NbWIr6 [P-6m2] | r2SCAN+D3(BJ) | enthalpy of formation: -0.53 eV atom⁻¹
PbCd2S3 [Imm2] | PET-OMAD-S (machine-learned potential) | enthalpy of formation: -0.51 eV atom⁻¹
CaTlInCl4 [Cm] | LDA (remark: doubtful: it includes the strain energy of another functional's geometry) | enthalpy of formation: -1.63 eV atom⁻¹
LaAu2ZnGa [I-4m2] | optB86b-vdW | enthalpy of formation: -0.62 eV atom⁻¹
Na2Ag3F4Br [Cm] | r2SCAN | enthalpy of formation: -1.66 eV atom⁻¹
Cu2CdPbS4 [I-42m] | LDA (remark: doubtful: it includes the strain energy of another functional's geometry) | enthalpy of formation: -0.39 eV atom⁻¹
SrAl2TiO6 [R-3] | r2SCAN | enthalpy of formation: -3.29 eV atom⁻¹
SrAu2Ga [R-3m] | SCAN | enthalpy of formation: -0.73 eV atom⁻¹